Compound, Symmetry, System, Functional, Remark, γ_surf [J/m²]
ZrTa₂C₃, "Immm, No. 71", "(001) surface, slab thickness = 19.3 Å", AM05, doubtful: it includes the strain energy of another functional's geometry, 4.01
ZnGeAs₂, "R3m, No. 160", "(112̄0) surface, slab thickness = 8.0 Å", PBE+D3(BJ), doubtful: it includes the strain energy of another functional's geometry, 0.71
CaZn₂As₂, "P3̄m1, No. 164", "(112̄0) surface, slab thickness = 8.4 Å", PET-MAD-S 1.6 (machine-learned potential), -, 0.75
Cd5STe4, R3m, "(11-20) surface, 4.5 Å film", PBE+D3, doubtful: it includes the strain energy of another functional's geometry, 0.35
BaScGa₈, "C2/m, No. 12", "(010) surface, slab thickness = 6.9 Å", PBEsol, -, 0.67
GaAlNAs, "P3m1, No. 156", "(112̄0) surface, slab thickness = 3.5 Å", LDA, doubtful: it includes the strain energy of another functional's geometry, 0.39
CrTaO₄, "I4₁md, No. 109", "(110) surface, slab thickness = 7.0 Å", MACE-MPA-0 (machine-learned potential), -, 1.24
ordered Hf₀.₅Ti₀.₅N, "P4/mmm, No. 123", "(110) surface, slab thickness = 10.9 Å", PET-MAD-S 1.6 (machine-learned potential), -, 1.35
BeZn₂S₃, "P3m1, No. 156", "(112̄0) surface, slab thickness = 3.7 Å", r2SCAN, -, 0.39
ordered InTe₀.₅S₀.₅, "Pmn2₁, No. 31", "(110) surface, slab thickness = 7.8 Å", SevenNet-0 (machine-learned potential), -, 0.13
TiTaCoAl3, Amm2, "(010) surface, 5.5 Å film", r2SCAN, -, 2.25
ScZnInO₄, "R3m, No. 160", "(112̄0) surface, slab thickness = 3.4 Å", SevenNet-l3i5+D3(BJ) (machine-learned potential), -, 1.05
Al₅GaN₆, "P31m, No. 157", "(101̄0) surface, slab thickness = 9.4 Å", LDA, doubtful: it includes the strain energy of another functional's geometry, 2.52
Hf3Ge2, P4/mbm, "(100) surface, 10.8 Å film", PET-OMat-S (machine-learned potential), -, 2.08
ordered In₀.₅Ga₀.₅P₀.₅Sb₀.₅, "P3m1, No. 156", "(112̄0) surface, slab thickness = 8.4 Å", PET-MAD-S 1.6 (machine-learned potential), -, 0.28
Hf₂Zr₃C₂N₃, "Immm, No. 71", "(010) surface, slab thickness = 6.8 Å", PBE, doubtful: it includes the strain energy of another functional's geometry, 1.55